{"compound": "decomposition of SiH2I2* to SiH2I* + I* over silicon-terminated TaSi2(10-12) with preadsorbed bromine (7.9 atoms/nm²)", "system": "slab area 1.53 × 10⁻¹⁴ cm² per cell", "method": "RPBE//rev-vdW-DF2", "remark": "the layer has a lower arrangement that the search missed; the surface itself rearranges; the layer rearranges into a higher form than its reference, and a lower one may exist; may include a further rebuilding of the surface; only an estimate, as no saddle converged; it binds differently on the clean surface", "change in transition-state energy from the clean surface, with both energies relative to the gas [eV]": 3.96}
{"compound": "clean anatase (101) face of TiO2", "system": "reaction MeOH → OMe* + H* (dissociative adsorption), simulation box cross-sectional area: 1.16 nm2", "method": "HSE06-D3(BJ)//r2SCAN+rVV10", "remark": "r2SCAN+rVV10 missed its lab check on barriers", "Ea (from the adsorbed state) [eV]": 0.77, "ΔETS (vs. separated reactants) [eV]": -0.33, "Ea (reverse) [eV]": 0.49}
{"compound": "gaseous CoF(iPr-amd)", "system": "name: (N,N'-diisopropylacetamidinato)fluorocobalt", "method": "ωB97M-V//ωB97X-D3(BJ)", "remark": "not checked against measurements; not a one-electron transition, so may not be a spectrum's first strong band", "vertical IP [eV]": 7.75}
{"compound": "amorphous-phase Al3O3N", "system": "one N2 molecule", "method": "PBE0-D3(BJ) on r2SCAN+rVV10 geometries", "remark": "not checked against measurements; a learned potential made the glass; for the intact gas, which may also react with the glass", "solution energy at the most stable site (relative to the free gas, negative if bound, median of 5 cells) [eV]": 1.80}
{"compound": "CH2CN adsorbed on Al/Co-terminated CoAl(110) precovered with 14.3 Al per nm²", "system": "0.91 nm² cell", "method": "optB88-vdW//rev-vdW-DF2", "remark": "the same calculation in rev-vdW-DF2 missed its lab check on clean surfaces", "energy of formation from CH4(g), NH3(g) and H2(g) [eV]": 1.93, "weakening of adsorption relative to the clean surface (positive if weaker) [eV]": -0.39}
{"compound": "tetragonal Ti2CN", "space_group": "I41/amd, tetragonal", "system": "oxygen hopping between interstitial positions, kick-out configuration with O in place of N at the energy minimum, transport along the fastest axis [001], H2O/H2 atmosphere with 1 bar of each gas, hypothetical dilute solution with no compound forming", "method": "r2SCAN + harmonic transition-state theory", "remark": "not checked against measurements; the lowest interstitial has a host atom off its site, which may take a high barrier to reach; in the undisturbed crystal it would dissolve less, bind to vacancies much more strongly and perhaps move faster; reaching this path from the most stable site may cost more", "log₁₀ of the permeability Φ (atoms m⁻¹ s⁻¹) at 100 °C": -45.2, "log₁₀ of the permeability Φ (atoms m⁻¹ s⁻¹) at 400 °C": -16.1, "log₁₀ of the permeability Φ (atoms m⁻¹ s⁻¹) at 800 °C": -2.6}
{"compound": "CdTe", "space_group": "F-43m", "system": "interstitial Cu at the Te core of the Frank partial of interstitial type, Burgers vector 1/3⟨111⟩, line along ⟨110⟩, fault plane (111), lowest core structure found, one defect per 18.5 Å of line", "method": "r2SCAN meta-GGA", "shortest interatomic distance to Cu at the core in charge state +1 [Å]": 2.43, "Löwdin atomic charge of Cu at the dislocation core (defect charge state +1) [e]": 0.41, "separation between the most favourable binding site and the centre of the dislocation core in charge state +1 [Å]": 3.1, "excess Voronoi cell volume in the defect-free core at its preferred segregation site (charge state +1) [%]": -0.9}
{"compound": "Si dangling bond with three N back-bonds plus an added F atom near the interface between Si3N4 and the polar faces of GaN", "system": "N-face (000-1) GaN/a-Si3N4 interface 2, 1.0 Å into the Si3N4", "method": "TASK", "remark": "one site in one model; one charge is only metastable; the glass itself may hold the carrier; a lower structure may be missing; involves a charge at which the stack's own anions bond to each other; the carrier is trapped on other atoms nearby; the same calculation in HSE06 missed its lab check", "thermodynamic charge-state transition energy (+2/+1) from the valence band top of GaN [eV]": -0.55}
{"compound": "single Au atom adsorbed on Pt(111) at a biaxial strain of −1.5%", "method": "r2SCAN+rVV10", "remark": "not checked against measurements; the program warned about an electronic state", "adatom migration barrier for hopping in the most favourable direction [eV]": 0.184}
{"compound": "amorphous In-Ga-Zn-O (In:Ga:Zn = 1:2:1)", "system": "O atom (bonded to 1 In, 1 Ga and 1 Zn; 3.09 Å from the defect) at an O vacancy (charge +2; the missing O was bonded to 2 In and 1 Ga; nearest metals Ga at 2.4 Å, In at 2.4 Å, In at 2.4 Å, Zn at 3.0 Å and In at 3.6 Å)", "method": "LAK on r2SCAN geometries", "remark": "such values missed their lab check; a learned potential made the glass", "¹⁷O C_Q [MHz]": 5.37}
{"compound": "the reaction Ni(CH3NC(CH3)NCH2)(Me-amd)* → Ni(Me-amd)* + CH3NC(CH3)NCH2* on Ni(111)", "system": "Me-amd: N,N'-dimethylacetamidinate", "method": "rev-vdW-DF2", "remark": "the barrier may be too low, as DFT didn't follow the whole path; DFT didn't follow the whole path", "r(Ni···N) of the scissile bond in the transition structure [Å]": 2.63, "ν‡ (magnitude of the imaginary frequency, fixed slab) [1/cm]": 77, "net Bader charge of the adsorbate at the transition state [e]": -0.77, "zero-point vibrational energy correction to the forward reaction barrier [eV]": -0.06}
{"compound": "hydroxylated wurtzite ZnO(0001) surface with a bridging OH density of 5.6 nm⁻²", "system": "reaction O-H* + O-Zn(OH)* → (O)2Zn* + H2O (condensation; following O-H* + ZnMe2 → O-ZnMe* + CH4 and then O-ZnMe* + H2O → O-Zn(OH)* + CH4; the grafted Zn is bonded to one O and one OH of the surface), slab model with a 1.08 nm² lateral cell", "method": "r2SCAN+rVV10", "remark": "not checked against measurements; may be largely strain; the polar slab has an unscreened field", "forward activation energy [eV]": 1.16, "reverse activation energy from the adsorbed products [eV]": 0.00, "overall barrier height, largest energy difference between any state and a later, higher one, counting desorption [eV]": 2.03}
{"compound": "gaseous Mo(C2H4)(CO)3", "system": "name: tricarbonyl(ethylene)molybdenum", "method": "G0W0@ωB97X-D3(BJ)//ωB97X-D3(BJ)", "remark": "not checked against measurements", "IE of occupied level 7, numbered from the top with degenerate levels merged [eV]": 14.0, "IE of occupied level 8, numbered from the top with degenerate levels merged [eV]": 14.5, "IE of occupied level 9, numbered from the top with degenerate levels merged [eV]": 14.8, "IE of occupied level 10, numbered from the top with degenerate levels merged [eV]": 15.0, "IE of occupied level 11, numbered from the top with degenerate levels merged [eV]": 15.3, "IE of occupied level 12, numbered from the top with degenerate levels merged [eV]": 15.4}
{"compound": "amorphous gallium-zinc oxide (5:1 Ga:Zn)", "system": "O atom (bonded to 3 Ga; 2.87 Å from the defect) at an O vacancy holding one H (charge +1; as H on metal; the missing O was bonded to 3 Ga; nearest metals Ga at 1.9 Å, Ga at 2.0 Å, Ga at 2.1 Å, Ga at 3.0 Å and Ga at 3.5 Å)", "method": "r2SCAN meta-GGA", "remark": "not checked against measurements; a learned potential made the glass; without the cell's charged background, about 0.2 eV higher per unit of positive charge; with the core hole its sign may differ", "O 1s binding energy shift without final-state effects, relative to the O average in the defect-free film [eV]": -0.32, "defect-induced initial-state shift in the O 1s binding energy of the same atom [eV]": -0.21}
{"compound": "6-atom tin nucleus on the clean GaAs(110) surface", "system": "best structure from the search, no reaction with the substrate", "method": "HSE06+D3(BJ)//r2SCAN+rVV10", "remark": "the same calculation in r2SCAN+rVV10 missed its lab check; the flat form isn't level", "average adatom–adatom binding energy per atom of the cluster, isolated-adatom reference (positive = attractive) [eV]": 0.60, "per-atom atomization energy of the supported cluster, to free atoms and the bare surface [eV]": 3.33, "energy cost of dividing into two surface-bound clusters with 4 and 2 atoms [eV]": 1.21}
{"compound": "amorphous indium-zinc oxide (5:1 In:Zn)", "system": "In atom (bonded to 5 O; to 6 O without the defect; 2.52 Å from the defect) at an O vacancy (charge +2; the missing O was bonded to 3 In and 1 Zn; nearest metals Zn at 2.1 Å, In at 2.4 Å, In at 2.5 Å, In at 2.6 Å and In at 3.1 Å)", "method": "r2SCAN meta-GGA", "remark": "not checked against measurements; a learned potential made the glass; without the cell's charged background, about 0.2 eV higher per unit of positive charge; with the core hole its sign may differ", "In 1s binding energy shift without final-state effects, relative to the In average in the defect-free film [eV]": 0.00, "defect-induced initial-state shift in the In 1s binding energy of the same atom [eV]": 0.36}
{"compound": "H diffusion along the coincidence interface of Rh(111) with TiN(001)", "system": "16:11 supercell match, relative rotation 4.3°, with the strain (2.4% and -0.8%) applied to TiN", "method": "RPBE", "remark": "the same calculation in r2SCAN missed its lab check; an idealized interface", "relative energy of substitutional H, referenced to the most stable H state there [eV]": 0.75, "excess energy of H on an interstitial site over the most favorable H configuration there [eV]": 0.00}
{"compound": "MgO", "space_group": "Fm-3m", "system": "Co on Mg's site, charge +2, spin 1/2, about D3d symmetry, nucleus: O with 6 Mg at 2.09 to 2.12 Å, 3.62 Å from the atom with the most spin, mean of 2 alike", "method": "HSE06 hybrid DFT", "¹⁷O principal hyperfine coupling constant (smallest in magnitude) [MHz]": -0.76, "oxygen-17 hyperfine interaction tensor eigenvalue with the middle absolute value [MHz]": -0.76, "¹⁷O HFC principal value Aii (greatest in magnitude) [MHz]": -2.79, "core spin-polarisation contribution to A_iso(¹⁷O) [MHz]": 0.36}
{"compound": "amorphous gallium-zinc oxide (1:5 Ga:Zn)", "system": "Ga atom (bonded to 4 O; 3.90 Å from the defect) at interstitial H (charge -1; as a hydroxyl; nearest metals Zn at 2.4 Å, Zn at 2.6 Å, Zn at 2.7 Å, Zn at 2.7 Å and Zn at 2.7 Å)", "method": "r2SCAN meta-GGA", "remark": "not checked against measurements; a learned potential made the glass; metals trap two of the electrons, and in HSE06 such forms are almost never as stable as charge +1; includes a lasting rearrangement of the glass; without the cell's charged background, about 0.2 eV higher per unit of positive charge; with the core hole its sign may differ", "Ga 1s binding energy shift without final-state effects, relative to the Ga average in the defect-free film [eV]": -0.08, "defect-induced initial-state shift in the Ga 1s binding energy of the same atom [eV]": -0.17}
{"compound": "VN", "space_group": "Fm-3m", "system": "in shear on (001) along [110], other stresses relaxed", "method": "DFT (PBEsol)", "remark": "the same calculation in r2SCAN missed its lab check; in r2SCAN the structure is unstable, or nearly so, even before it's strained; earlier instabilities weren't tested", "ideal shear strength (ISS) taken as the first peak in true stress [GPa]": 34.3}
{"compound": "the gas-phase dissociative ionization e⁻ + GeMe3Et → GeMe3 + C2H5⁺ + 2 e⁻", "method": "CCSD(T)//ωB97X-D3(BJ)", "remark": "not checked against measurements", "thermodynamic threshold (T = 0 K) [eV]": 11.44}
{"compound": "zincblende SiGe", "system": "yttrium at the silicon position, an ordered alloy, charge 0, spin 1/2, about Cs symmetry, nucleus: Si with 4 Ge at 2.39 to 2.40 Å, 5.5 Å from the atom with the most spin, mean of 3 alike", "method": "DD-PBE0 on HSE06 geometries", "remark": "sensitive to the k-mesh", "spin-up minus spin-down electron count in the atom's Voronoi cell [electrons]": 0.026}
{"compound": "cubic lanthana", "space_group": "Ia-3, cubic", "system": "sulfur at the oxygen position, dopant-favourable growth limit, (Δμ_S, Δμ_O) = (-5.02, -6.12) eV with respect to the elements", "method": "r2SCAN with HSE06 band edges", "remark": "not checked against measurements", "defect formation energy of the +3 charge state for EF at the valence band edge [eV]": -1.92, "defect formation energy of the +2 charge state for EF at the valence band edge [eV]": -1.50, "defect formation energy of the +1 charge state for EF at the valence band edge [eV]": 0.62, "defect formation energy of the 0 charge state for EF at the valence band edge [eV]": 1.91, "defect formation energy of the -1 charge state for EF at the valence band edge [eV]": 6.37, "defect formation energy with EF halfway between the VBM and CBM [eV]": 1.91}
{"compound": "exchange reaction MoF5(g) + SiH2I2(g) → MoF4I(g) + SiH2FI(g)", "method": "PW6B95-D3(BJ)//ωB97X-D3(BJ)", "remark": "not checked against measurements", "enthalpy change from reactants to products at 298 K [kJ mol⁻¹]": -66.5}
{"compound": "(101) surface of α-cristobalite SiO2 with a single-silanol density of 4.9 nm⁻²", "system": "surface O atom (bonded to H and Si, and to Mg of the adsorbate; donating an H bond to O; 0.1 Å below the adsorbate-free surface's top heavy atom) beside intact adsorbed bis(N,N'-diisopropylacetamidinato)magnesium, adsorbate coverage of 0.61 per nm²", "method": "HSE06 ΔSCF on r2SCAN+rVV10 geometries", "remark": "its lab check passed, but had no case like this; at best metastable, as a reacted form is lower", "O 1s binding energy (referenced to the vacuum level of the adsorbate-free surface, calibrated to one measured line) [eV]": 538.63, "ΔBE(O 1s) vs. the substrate peak [eV]": 0.68}
{"compound": "rearranged form of amorphous Al2O3 with OH, then modified (OH replaced by Cl: 5.4 per nm²)", "system": "recoil ejection of AlCl from the surface, kick along the outward normal to the group fragment of 1 Al and 1 Cl as a whole with ligands that it shared with its neighbours, which has 3 Al-O and 1 Cl-Al bonds to the surface and whose Al lies 3.80 Å below the highest atom, 1.11 nm² cell at 0 K", "method": "r2SCAN meta-GGA", "remark": "not checked against measurements; a learned potential made the glass", "frozen-atom removal energy (to take neutral fragment of 1 Al and 1 Cl far away with every atom frozen) [eV]": 12.27}
{"compound": "monoclinic ZrO2", "space_group": "P21/c", "system": "Mg on Zr's site, net spin 0 μB at charge 0 and 1 μB at charge -1", "method": "DD-r2SCAN", "remark": "one charge is never the lowest (negative U); the host also self-traps holes; such values missed their lab check", "vertical photoionization energy for hole emission from charge state 0 [eV]": 5.90}
{"compound": "bare monoclinic HfO2(001)", "system": "O atom (in C4H10AlO; bonded to C and Al, and to Hf of the surface) of reacted AlMe2(OiPr) (split into C4H10AlO (on Hf and O) and CH3 (on Hf)), coverage 0.95 per nm²", "method": "r2SCAN ΔSCF on r2SCAN+rVV10 geometries", "remark": "not checked against measurements; the surface is metastable, as it has a lower form; other products may be lower", "ΔEB(O 1s) relative to gas-phase Al(CH3)2(OiPr) (O bonded to C and Al) [eV]": 0.61, "initial-state part of the O 1s shift (relative to O bonded to C and Al in gaseous AlMe2(OiPr)) [eV]": 2.05, "final-state (screening) part of the O 1s shift (relative to O bonded to C and Al in gaseous AlMe2(OiPr)) [eV]": -1.44}
{"compound": "freestanding (001)-oriented monoclinic ZrO2 (P21/c) thin film with a thickness of 6 cation layers", "system": "unpassivated slab, 2×1 in-plane supercell, 1 Y in place of Zr and 1 H interstitial per 54 Å², dopants in the second cation plane", "method": "r2SCAN+rVV10", "remark": "not checked against measurements", "Y substitution energy, bixbyite Y2O3 and H2O in, monoclinic ZrO2 out [eV per Y]": -0.804, "change in vacuum-level discontinuity on dopant incorporation (surface near the dopants minus remote surface) [eV]": -0.30}
{"compound": "the product complex of the gas-phase ligand exchange RhCl3 + Al(N(CH3)2)3 → Rh(N(CH3)2)Cl2 + Al(N(CH3)2)2Cl", "system": "singlet", "method": "ωB97M-V//ωB97X-D3(BJ)", "remark": "not checked against measurements; a ground state's spin is unsure", "enthalpy relative to the separated reactants at 298 K [kJ mol⁻¹]": -353.5}
{"compound": "SiH3SiH2SiH2 adsorbed on a PtSi(011) slab (axes b < a < c), Si-terminated and precovered with 15.8 Si per nm²", "system": "slab area 1.58 × 10⁻¹⁴ cm² per cell", "method": "rev-vdW-DF2", "remark": "the surface itself rearranges; the layer rearranges into a lower form than its reference; the search may have missed a lower arrangement of the layer", "nearest-neighbor distance from adsorbate Si to surface Si [Å]": 2.35, "maximum Si-H bond length within the adsorbate [Å]": 1.50, "longest Si–Si bond in the adsorbed species [Å]": 2.36}
{"compound": "oxidation of the Si–H bond in the SiGe cluster model SiH2(GeH3)–H by H2SO5 in aqueous solution", "system": "extra explicit H2O: 3, etchant: 1 M and preassociated, oxidation: single-step", "method": "r2SCAN-D4/SMD//B3LYP-D4", "remark": "this method missed its lab check; the change with temperature is unreliable; B3LYP-D4 and ωB97M-V disagree, so the saddle may be misplaced", "log10(k_Eyring/s⁻¹) per bond at 80 °C with 1 mol/L pre-associated etchant": 0.7, "log10(k_Eyring/s⁻¹) per bond at 130 °C with 1 mol/L pre-associated etchant": 1.3}